Simulation summary

Formula; Symmetry; Functional; Calculated electronic band gap [eV]
Mg3Te2Cl2; I213; PBE0-1/3+SOC; 4.50